Simulation summary

Task: estimate the DFT (PBEsol) result for the (11-20) surface of BaSb2O6 [P-31m] (10.8 Å film).
Answer: E<sub>vac</sub> − E<sub>VBM</sub> 7.01 eV

Task: estimate the DFT (PBEsol) result for the (100) surface of Cd5S2Se2Te [Imm2] (8.6 Å film).
Answer: E<sub>vac</sub> − E<sub>VBM</sub> 5.73 eV

Q: What does DFT-LDA give for the SnPbSTe (11-20) surface [R3m, rhombohedral] (8.8 Å thick layer)?
A: The E<sub>vac</sub> − E<sub>VBM</sub> is 4.73 eV.

Task: estimate the DFT (PBE) result for the Si<sub>Bi</sub> defect in a sheet of BiTeI (8.33% Si-doped, at an in-plane biaxial strain of +0.75%) (remark: doubtful).
Answer: E<sub>vac</sub> − E<sub>VBM</sub> 5.17 eV

Task: estimate the HSE06 hybrid DFT result for the zircon-type LuVO<sub>4</sub> (110) surface [I4<sub>1</sub>/amd, tetragonal] (7.5 Å thick layer).
Answer: E<sub>vac</sub> − E<sub>VBM</sub> 8.60 eV

Task: estimate the PBE+D3(BJ) result for a sheet of Bi2SSeTe [R3m] (2 layers) (remark: doubtful).
Answer: E<sub>vac</sub> − E<sub>VBM</sub> 5.41 eV

Task: estimate the PBE+D3 result for the CdHgSSe (11-20) surface [R3m, rhombohedral] (4.2 Å thick layer).
Answer: E<sub>vac</sub> − E<sub>VBM</sub> 5.49 eV

Q: What does r2SCAN meta-GGA give for a sheet of AlGaTeSe (remark: doubtful)?
A: The E<sub>vac</sub> − E<sub>VBM</sub> is 5.38 eV.

Task: estimate the AM05 result for the HfNF (110) surface [F-43m, cubic] (16.3 Å thick layer).
Answer: E<sub>vac</sub> − E<sub>VBM</sub> 4.81 eV

Task: estimate the RPBE result for the GaAlNP (11-20) surface [P3m1, trigonal] (8.9 Å thick layer).
Answer: E<sub>vac</sub> − E<sub>VBM</sub> 4.94 eV

Task: estimate the HSE06+D4 result for the (11-20) surface of CdHgTe2 [P3m1] (9.2 Å film).
Answer: E<sub>vac</sub> − E<sub>VBM</sub> 5.65 eV

Q: What does DFT (PBE) give for the (11-20) surface of YAlN2 [R3m] (6.8 Å film)?
A: The E<sub>vac</sub> − E<sub>VBM</sub> is 3.52 eV.